1. 30-µm-thick 4H-GaN layer with a doping concentration of 2 × 10¹⁵ cm⁻³: Golden-rule ionisation rates on PBE orbitals with energies corrected to HSE06 holes' ionisation threshold 4.31 eV
2. 17 µm of 3C-BN, doped to 2e15 cm⁻³: Golden-rule ionisation rates on PBE orbitals with energies corrected to HSE06 holes' ionisation threshold 7.93 eV
3. 5-µm-thick 3C-AlGaN2 drift layer with a doping concentration of 1.8 × 10¹⁶ cm⁻³: Golden-rule ionisation rates on PBE orbitals with energies corrected to HSE06 holes' ionisation threshold 5.27 eV